Within r²SCAN+SOC, CaSnSeS (space group Pmm2, no. 25) (remark: The undoped crystal's own electrons and holes change the coefficient by 10 μV/K or more up to 10¹⁸ per cm³ at 300 K, up to 10¹⁹ at 600 K and up to 10¹⁹ at 900 K, and the second set's often at heavier doping and lower temperature too. Those values hang on the gap, and on giving electrons and holes the same relaxation time. r2SCAN usually makes a gap too narrow. HSE06 gives these bands a gap of 0.13 eV) is found to have an electrical conductivity per relaxation time σ/τ of the undoped material at 300 K of 0.41 ×10¹⁸ per Ω m s, an electrical conductivity per relaxation time σ/τ of the undoped material at 600 K of 1.3 ×10¹⁸ per Ω m s and an electrical conductivity per relaxation time σ/τ of the undoped material at 900 K of 2.7 ×10¹⁸ per Ω m s.
BaSrCuO$_3$ (space group C2/m, no. 12) was studied in r²SCAN, where its net spin moment equals 0.00 μB per atom.